Calculated properties

- Sc2HfN2 (R-3m): rVV10 lowest Γ-point phonon frequency excluding acoustic modes (imaginary reported as negative) 151.3 cm^-1
- Ag2CaPbCl6 (R3): DFT-PBEsol average high-frequency dielectric constant 4.047, directionally averaged long-wavelength refractive index 2.012, double refraction (ne − no) -0.019
- TiNiCuAl (F-43m), pressurized to 8 GPa: rMS-RPBEl near-Fermi-level density of states (DOS, window half-width ≈ 0.2 eV) 0.484 states/eV per atom, mean Fermi speed 3.416 10⁵ m/s
- HfPd2Au (I4/mmm): PET-OMat-S (machine-learned potential) average volume per atom 16.8 A^3/atom
- Zn2Ge2PAs3 (C2): PBEsol+SOC mh* (harmonic average over directions) 0.074 m_e
- Sc3GeS2 (P-3m1): PET-OMAD-S (machine-learned potential) ΔEf -1.64 eV atom⁻¹
- Hf3ZrSn2 (P-4m2): PET-OMAD-S (machine-learned potential) (remark: without LO-TO splitting) ω_max(Γ) 218 cm^-1
- MgHg2Zn2Se5 (I-4m2): DFT (LDA) calculated direct band gap 0.307 eV
- Ir3Au (R-3m): DFT (r2SCAN) (remark: without LO-TO splitting) ω_max(Γ) 202 cm^-1
- Pb2HgSeTe2 (Imm2): optB88-vdW (remark: doubtful: it includes the strain energy of another functional's geometry) ΔEf -0.29 eV atom⁻¹
- YAl2InO6 (R-3): SevenNet-l3i5 (machine-learned potential) bulk modulus B 129 GPa
- Al7P2Sb5 (R3m): DFT-PBEsol (remark: doubtful: the gap is so narrow that the bands may be inverted) mh* (harmonic average over directions) 0.227 m_e
- LaYMn2Ru2P4 (C222): DFT (LDA) near-Fermi-level density of states (DOS, window half-width ≈ 0.4 eV) 0.608 states/eV per atom
- MgZn4S3Te2 (Imm2), uniaxially strained by -2% along [100]: DFT-PBEsol average volume per atom 23.0 A^3/atom
- MgCdZnTe3 (R3m): PET-OMAD-S (machine-learned potential) lowest Γ-point phonon frequency excluding acoustic modes (imaginary reported as negative) 29.19 cm^-1, κl,avg (300 K) 4.589 W/m-K, κL perpendicular to c at 300 K 4.995 W/m-K, c-axis lattice thermal conductivity at 300 K 3.779 W/m-K, direction-averaged lattice contribution to the thermal conductivity at 300 K with every element isotopically pure 4.688 W/m-K
- InGa2AlSb4 (P-42m): DFT-PBEsol elastic tensor component C44 32.86 GPa, isotropic Poisson ratio (VRH) 0.274, HV (empirical estimate) 3.918 GPa, longitudinal acoustic velocity (polycrystalline average) 3.965 km/s, transverse sound velocity vt of the polycrystalline aggregate 2.214 km/s, Debye temperature ΘD from the average sound velocity 235.8 K